At the PET-OMAD-S (machine-learned potential) level, Cu3SrGe2 (C2/m, No. 12) shows a formation energy of -0.30 eV/atom.

At the DFT (r2SCAN) level, W5Ta4 (I4/mmm) shows a density of states N(E) averaged over approximately E_F ± 0.4 eV of 0.636 states/eV per atom.

According to DFT (PBEsol), a ruthenium atom occupying an iridium lattice site in Ir3Sr5O12 (P-62m, No. 189) (sublattice concentration 1/6) (remark: doubtful: the cells may be in different spin or electronic states, so their differences needn't come from the stated change) has a density of states N(E) averaged over approximately E_F ± 0.4 eV of 0.399 states/eV per atom.

According to DFT (r2SCAN), NbW6Mo (Cmmm) has a density of states N(E) averaged over approximately E_F ± 0.4 eV of 0.391 states/eV per atom.